Simulation summary

Compound & Case & Theory & Remark & Binding energy (positive if bound) relative to interstitial F 7.3 Å into the 4H-SiC (Fermi level at the VBM of 4H-SiC) [eV] & Binding energy (positive if bound) relative to interstitial F 7.3 Å into the 4H-SiC (Fermi level at mid-gap of 4H-SiC) [eV] & Binding energy (positive if bound) relative to interstitial F 7.3 Å into the 4H-SiC (Fermi level at the CBM of 4H-SiC) [eV] \\
\hline
a C dangling bond (backed by three Si) with added F near the interface of nitrided SiO2 on the polar faces of 4H-SiC & 1.0 Å into the 4H-SiC from interface 2, the C face, (000-1), of 4H-SiC against nitrided SiO2 & DFT (r2SCAN) & one site in one model; the site was built around H, so may be tight; a lower structure may be missing; not checked against measurements & 3.69 & 3.64 & 1.06 \\